When the gas-phase dissociative ionization e⁻ + AsH → As⁺ + H + 2 e⁻ is calculated with CCSD(T)//ωB97X-D3(BJ) (remark: not checked against measurements; an atom's spin-orbit lowering may be too small), the thermochemical threshold at 0 K is 12.48 eV.

We ran ωB97M-V/SMD//B3LYP-D4 on the aqueous cleavage of the Si-N bond of Si(NH2)2F-NHSiH3 (a cluster model of silicon nitride) by HF2⁻ (2 further explicit waters, etchant at 1 mol/L, associative path) (remark: this method missed its lab check; probably overstates the barrier, as another protonated group would leave first; ωB97M-V's Si-N barriers are far below those from measured etch rates) and found that its activation free energy at 25 °C (largest rise from the reactants or any earlier minimum) is 57.8 kJ/mol and its per-bond log10 TST rate (rate in s⁻¹) for 1 M etchant at T = 25 °C is 2.7.

When a shorted capacitor of polar (Pca21) Hf0.5Zr0.5O2 (001) between Mo(110) electrodes (8 cation planes thick, ordered alloy, bcc Mo strained to fit the film, abrupt single-domain model, polarization counted from cubic fluorite, with 1/2 H added for each outermost cation at its top interface, polarized away from the top interface) is calculated with TASK on r²SCAN+rVV10 geometries (remark: not checked against measurements), the through-thickness electric field in the film (positive along P, negative against it) is -0.8 MV/cm.

When an O atom (bonded to 2 Al at 1.73 to 1.83 Å with an angle of 131°; 4.6 Å from the defect's centre; 2.7 Å into the amorphous Al2O3 from the interface) at an As vacancy (charge +3; 1.9 Å into the In0.5Ga0.5As from the interface) in a stack of overlayer of Al<sub>2</sub>O<sub>3</sub> on (001)-oriented In<sub>0.5</sub>Ga<sub>0.5</sub>As terminated by cations is calculated with HSE06 ΔSCF (remark: atoms' shifts narrowly missed their lab check; one small model of the interface; the alloy is an ordered stand-in; includes a wider rearrangement of the stack; a bond of the stack has broken; not converged with the cell's size), the O 1s binding energy shift relative to the average inside the defect-free amorphous Al<sub>2</sub>O<sub>3</sub> is -0.72 eV.

We ran transition-state theory on PBEsol with r²SCAN+rVV10's prefactor on a single Mo adatom on one layer of pseudomorphic Au on W(110) (remark: not checked against measurements; the added element's arrangement is assumed; the prefactor is assumed, and may be tenfold off) and found that its rate per path of the adatom exchange mechanism with a surface-layer atom at 25 °C is 79 s⁻¹, its rate per path of the adatom exchange mechanism with a surface-layer atom at 100 °C is 9700 s⁻¹, its rate per path of the adatom exchange mechanism with a surface-layer atom at 250 °C is 2.4e+06 s⁻¹ and its rate per path of the adatom exchange mechanism with a surface-layer atom at 400 °C is 5e+07 s⁻¹.

When the reaction Mo(CH2CHCH2)Cp(CO)2* → Mo(cyclo[CCHCHCHCH])(CH2CHCH2)(CO)2* + H* on Mo(110) precovered with 2.9 CH2CHCH2 per nm² (1.75 nm² cell) is calculated with harmonic transition-state theory on RPBE//rev-vdW-DF2 (remark: the layer rearranges into a higher form than its reference, and a lower one may exist; an adsorbed state may be short-lived; the search may have missed a lower arrangement of the layer; may be too fast, as any rise to the separated fragments isn't counted; the reactant is unbound in this method, so this means little), the log10 of the forward rate constant in s⁻¹ at 200 °C is 0.4, the log10 of the forward rate constant in s⁻¹ at 300 °C is 2.4 and the log10 of the forward rate constant in s⁻¹ at 400 °C is 3.8.

When an O atom (bonded to 1 In and 3 Zn; 3.51 Å from the defect) at an O vacancy (charge +2; the missing O was bonded to 2 In, 1 Ga and 1 Zn; nearest metals In at 2.2 Å, Ga at 2.3 Å, In at 2.3 Å, Zn at 2.9 Å and Zn at 3.4 Å) in a-InGaZnO (In:Ga:Zn = 2:1:3) is calculated with r2SCAN (remark: not checked against measurements; a learned potential made the glass; includes a lasting rearrangement of the glass; without the cell's charged background, about 0.2 eV higher per unit of positive charge; with the core hole its sign may differ), the initial-state contribution to the O 1s binding energy shift from the average over O atoms in the defect-free film is 0.51 eV and the O 1s binding energy shift in the initial-state approximation, relative to the same atom without the defect is 0.02 eV.

When a 2-atom Cu cluster on α-cristobalite SiO2(101) with 4.9 Cl per nm² (lowest heaped or upright form) is calculated with r²SCAN+rVV10, the minimum Cu-Cu interatomic distance in the cluster is 2.20 angstrom, the shortest adsorbate–Cl(surface) distance is 2.23 angstrom, the Q<sub>Bader</sub> of the cluster is 0.01 e, the Hirshfeld net spin population N↑ − N↓ of the cluster is 0.0 μB and the energy to detach the cluster from the support with its shape held frozen (positive if bound) is 0.66 eV.

We ran r²SCAN-D4/SMD//B3LYP-D4 with no outer waters and a literature proton hydration energy on the reaction [TaO(OH)<sub>4</sub>(H<sub>2</sub>O)]⁻ + Cl⁻ + H⁺ ⇌ [TaOCl(OH)<sub>3</sub>(H<sub>2</sub>O)]⁻ + H<sub>2</sub>O in aqueous solution (remark: not checked against measurements, and ωB97M-V/SMD's mean absolute error on binding constants is 8.1 log units) and found that its logarithm of the equilibrium constant (log_10 K) at 25 °C is 10.8.

When the dissociation of adsorbed C<sub>2</sub>H<sub>4</sub> into adsorbed CH<sub>2</sub>CH and H on C-precovered Rh(111) (4.0 C atoms per nm²) (1.01 nm² cell) is calculated with harmonic transition-state theory on r²SCAN+rVV10//rev-vdW-DF2 (remark: the same calculation in rev-vdW-DF2 missed its lab check on clean surfaces' barriers; the slab's lower magnetic state isn't used), the log10 of the forward rate constant in s⁻¹ at 200 °C is 7.8, the log10 of the forward rate constant in s⁻¹ at 300 °C is 8.5, the log10 of the forward rate constant in s⁻¹ at 400 °C is 9.1 and the log10 of the reverse rate constant in s⁻¹ at 300 °C, per site at unit coverages is 9.2.

When pseudomorphic Re/WC(0001) with a clean, W-terminated substrate (2 monolayers) is calculated with r²SCAN+rVV10, the work function is 4.84 eV, the shortest distance between the first layer and substrate W atoms is 2.86 angstrom, the QTAIM (Bader) charge per atom of the first layer is -0.11 e, the absolute Hirshfeld spin moment per atom of the top layer is 0.00 μB and the d-band center of the topmost atomic layer (E<sub>F</sub> = 0) is -0.37 eV.

We ran LAK on r²SCAN geometries on an In atom (bonded to 6 O; to 5 O without the defect; 2.67 Å from the defect) at interstitial H (charge -1; as a hydroxyl; nearest metals In at 2.6 Å, In at 2.6 Å, Zn at 2.7 Å, In at 2.7 Å and In at 2.9 Å) in amorphous In-Zn mixed oxide with a molar In-to-Zn ratio of 1:1 (remark: such values missed their lab check, which had only other elements; a learned potential made the glass; it may ionize in a larger cell; metals trap two of the electrons, and in HSE06 such forms are almost never as stable as charge +1) and found that its ¹¹⁵In quadrupolar coupling constant C_Q is -289 MHz.

When CrB4 (Pnnm) (r2SCAN structure, axes c < a < b) is calculated with r²SCAN + Boltzmann transport with a constant mean free path (remark: this method missed its lab check; the bands' parts of the mean Hall coefficient nearly cancel, so unequal scattering could change even its sign; so anisotropic that a polycrystal's value can lie far from the mean), the single-band carrier concentration at 295 K from the absolute value of the mean R<sub>H</sub> is 1.05 ×10²² cm⁻³ and the Hall mobility per nanometre of carrier mean free path (T = 295 K) is 1.29 cm2/V·s.

We ran r2SCAN on an O atom (bonded to 3 In and 1 Zn; 2.89 Å from the defect) at an O vacancy (charge 0; the missing O was bonded to 2 In and 2 Zn; nearest metals Zn at 1.7 Å, In at 1.7 Å, In at 2.3 Å, Zn at 3.0 Å and Ga at 3.5 Å) in a-InGaZnO (In:Ga:Zn = 1:1:2) (remark: such values missed their lab check; a learned potential made the glass; the structure isn't a minimum in HSE06) and found that its ¹⁷O quadrupolar coupling constant C_Q is 1.36 MHz and its EFG tensor asymmetry is 0.61.

We ran r2SCAN on an interstitial H atom close to the interface of HfO<sub>2</sub>/SiO<sub>2</sub> with Si<sub>0.75</sub>Ge<sub>0.25</sub>(001) pseudomorphically strained to Si (1.6 Å into the amorphous SiO2 from interface 4, the lower (001) face of Si0.75Ge0.25 against SiO2, bonded to 1 O at charge +1, bonded to 1 Si at charge -1, Fermi level at the VBM of Si0.75Ge0.25, against H2 molecules) (remark: one site in one model; probably a metastable form; not checked against measurements) and found that its ΔE<sub>f</sub>, charge state -1 is 1.47 eV.

We ran HSE06 on a near-interface Ge dangling bond backed by three O, GeO<sub>2</sub> on Ge(001) (3.7 Å into the amorphous GeO2 from interface 2, total charge +1, reaction: Ge-H + H on an anion → bare Ge + H2) (remark: one path at one site in one model; not checked against measurements) and found that its forward activation energy is 1.49 eV, its reverse reaction barrier is 0.04 eV and its energy of reaction (final minus initial state) is 1.44 eV.

When Cr on Nb's site in ferroelectric LiNbO3 (R3c) (in the growth that favours it most, with chemical potentials relative to the elements of -4.53 eV for Cr and -7.66 eV for Nb) is calculated with r²SCAN with HSE06 band edges (remark: not checked against measurements), the ΔE<sub>f</sub>(q = +1) with the Fermi energy at the VBM is -0.93 eV, the ΔE<sub>f</sub>(q = 0) with the Fermi energy at the VBM is 1.44 eV, the ΔE<sub>f</sub>(q = -1) with the Fermi energy at the VBM is 3.94 eV, the ΔE<sub>f</sub>(q = -2) with the Fermi energy at the VBM is 6.62 eV and the energy of defect formation with the Fermi level at the gap centre is 1.42 eV.

When an In atom (bonded to 6 O; 3.72 Å from the defect) at an O vacancy holding one H (charge -1; as H on metal; the missing O was bonded to 4 In; nearest metals In at 1.7 Å, In at 2.2 Å, In at 2.3 Å, In at 2.6 Å and In at 3.7 Å) in amorphous In-Ga-Zn oxide (In:Ga:Zn = 5:1:6) is calculated with LAK on r²SCAN geometries (remark: such values missed their lab check, which had only other elements; a learned potential made the glass; it may ionize in a larger cell; metals trap two of the electrons, and in HSE06 such forms are almost never as stable as charge +1; the sign means little, as η is near 1), the ¹¹⁵In quadrupolar coupling constant C_Q is -179 MHz.

We ran harmonic transition-state theory on optB88-vdW//rev-vdW-DF2 on the Al(C<sub>2</sub>H<sub>5</sub>)<sub>2</sub>Cl* → Al(C<sub>2</sub>H<sub>5</sub>)Cl* + C<sub>2</sub>H<sub>5</sub>* step on the Al-terminated (110) facet of γ-TiAl (remark: the same calculation in rev-vdW-DF2 missed its lab check on barriers) and found that its log10 of the forward rate constant in s⁻¹ at 200 °C is 12.0, its log10 of the forward rate constant in s⁻¹ at 300 °C is 12.1, its log10 of the forward rate constant in s⁻¹ at 400 °C is 12.2, its log10 of the reverse rate constant in s⁻¹ at 300 °C, per site at unit coverages is 10.7 and its log10 of the reactive sticking coefficient at 300 °C is 0.0.

When an F atom (in F5W; bonded to W, and to Ru of the surface; F-W 1.97 Å, F-surface Ru 2.21 Å; one of 2 alike) of the adsorbed product of the step WF6 → WF5* + F* on pristine ruthenium (0001) substrate (coverage 0.99 per nm²) is calculated with RPBE ΔSCF on r²SCAN+rVV10 geometries (remark: not checked against measurements; the product may have lower forms), the ΔE<sub>B</sub>(F 1s) relative to W-bonded F in WF<sub>6</sub> gas with the surface's pre-adsorption work function added is -3.88 eV.

We ran PBEsol ΔSCF on r²SCAN+rVV10 geometries on a C atom (in C7H10Ru; bonded to H, 2 C and Ru; one of 4 alike) of the adsorbed product of the step Si-H* + Ru(EtCp)(dmpd) → Si-Ru(EtCp)* + Hdmpd (dmpd = 2,4-dimethylpentadienyl) on Si(100)-(2×1), with one H on each dimer atom (coverage 0.85 per nm²) (remark: not checked against measurements; the product may have lower forms) and found that its core-level C 1s binding-energy shift (relative to C bonded to H, 2 C and Ru in gaseous Ru(EtCp)(dmpd), 1.42, 1.43 and 2.20 Å from its heavy neighbours) is -0.24 eV.

We ran ωB97M-V/SMD//B3LYP-D4 with 12 explicit outer waters on the complexation equilibrium [CrF(H<sub>2</sub>O)<sub>5</sub>]²⁺ + F⁻ ⇌ [CrF<sub>2</sub>(H<sub>2</sub>O)<sub>4</sub>]⁺ + H<sub>2</sub>O in water (remark: this method missed its lab check; the method's mean absolute error on like measurements is 1.8 log units) and found that its log10 K<sub>assoc</sub> at T = 25 °C is 3.1 and its standard free energy of reaction (ΔG°_r, 25 °C) is -17.6 kJ/mol.

We ran RPBE//rev-vdW-DF2 on atomic Cl adsorbed on Mo/N-terminated β-Mo2N(001) (remark: the same calculation in rev-vdW-DF2 missed its lab check on binding energies) and found that its ΔG of adsorption at 200 °C and a pressure of 10 Pa, harmonic adsorbate model is -2.68 eV, its ΔG of adsorption at 300 °C and a pressure of 10 Pa, harmonic adsorbate model is -2.47 eV and its ΔG of adsorption at 400 °C and a pressure of 10 Pa, harmonic adsorbate model is -2.27 eV.

We ran PBEsol on rescaled r²SCAN geometries on a freestanding 0.5 nm thick membrane with (100) surface orientation, made of tantalum (Im-3m) (3 atomic layers, 300 K, current along [011]) (remark: not checked against measurements) and found that its ballistic conductance per unit width for a Fermi level shift of -0.2 eV is 8.42 G₀/nm, its ballistic conductance per unit width for a Fermi level shift of -0.1 eV is 7.99 G₀/nm, its ballistic conductance per unit width for a Fermi level shift of +0.1 eV is 5.91 G₀/nm and its ballistic conductance per unit width for a Fermi level shift of +0.2 eV is 4.52 G₀/nm.

When a surface O atom (bonded to H and 2 Zn; accepting an H bond from O; 0.2 Å above the adsorbate-free surface's top heavy atom) beside the adsorbed product of the step O-InMe2* + H2O → O-InMe(OH)* + CH4 (earlier: InMe3 binds at O-H and loses Me as CH4) on hydroxylated wurtzite ZnO(0001), with 5.6 bridging OH per nm² (coverage 0.92 per nm²) is calculated with r²SCAN on r²SCAN+rVV10 geometries (remark: the slab has an unscreened polarization field; the product may have lower forms), the ground-state partial charge on O from Bader analysis is -1.26 e and the atoms-in-molecules (AIM) charge on O with the core vacancy present and its charge counted is -0.82 e.

We ran r²SCAN + a Boltzmann size-effect model on cubic Laves phase Al<sub>2</sub>Lu (Fd-3m) ((110) top surface, current in that plane and perpendicular to [1-10], single crystal with fully diffuse surfaces) (remark: not checked against measurements; its bulk resistivity comes from a calculation that missed its lab check) and found that its resistivity of a 5 nm wide square wire at 295 K is 47.1 μΩ-cm, its resistivity of a 10 nm wide square wire at 295 K is 33.9 μΩ-cm and its resistivity of a 20 nm wide square wire at 295 K is 27.1 μΩ-cm.

We ran ωB97M-V//ωB97X-D3(BJ) on the gas-phase EI fragmentation B(O)H + e⁻ → [BH]⁺ + O + 2e⁻ (remark: not checked against measurements) and found that its thermochemical threshold at 0 K is 19.31 eV.

When monoclinic P21/c HfO<sub>2</sub> co-doped with La (3.12%) and Nb (3.12%) on the cation sublattice (stress-free, one quasi-random Hf30LaNbO64 cell) is calculated with HSE06 (remark: not checked against measurements), the average high-frequency dielectric constant ε<sub>∞</sub> is 4.31.

We ran DD-r²SCAN on Al<sub>Si</sub> in beta-silicon nitride (in its lowest form at each charge) (remark: the supercell may bias an open shell's anisotropy; not checked against measurements) and found that its rate of change of formation energy with (001) in-plane biaxial tensile strain at charge 0 is -176 meV/%, its strain sensitivity of the defect formation energy under [100] uniaxial tensile stress, signed minimum over orientations (q = 0) is -67 meV/% and its strain derivative of the defect formation energy for uniaxial stress along [100] (tensile strain positive), charge state 0, maximum over defect orientations is -27 meV/%.

We ran ωB97M-V//ωB97X-D3(BJ) on the gas-phase dissociation SiMe(NMe2)2 → Si(NMe2)2 + CH3 (remark: not checked against measurements) and found that its bond dissociation energy D_0 is 1.64 eV.

We ran HSE06 on r²SCAN geometries on an O atom (bonded to 2 Ga and 1 Zn; 2.88 Å from the defect) at interstitial H (charge -1; as a hydroxyl; nearest metals In at 2.6 Å, Zn at 2.6 Å, Ga at 3.0 Å, Ga at 3.0 Å and Ga at 3.1 Å) in low-density a-InGaZnO<sub>4</sub> (ρ = 5.24 g/cm³) (remark: such values missed their lab check; a learned potential made the glass; metals trap two of the electrons, and in HSE06 such forms are almost never as stable as charge +1) and found that its ¹⁷O quadrupolar coupling constant C_Q is 5.09 MHz.

We ran r2SCAN on Bi at the fcc Al Σ7 (321)[-111] symmetric tilt GB (substituting for Al 0.8 Å from the boundary plane, one solute atom per 1.19 nm²) (remark: this method missed its lab check) and found that its segregation energy from substitutional solution in bulk aluminum (negative when the solute is bound) is -1.14 eV.